Computed values

| Compound | Space group | Theory | Incompressibility [GPa] |
|---|---|---|---|
| BaRh2SiAs | Cmcm | r²SCAN | 79 |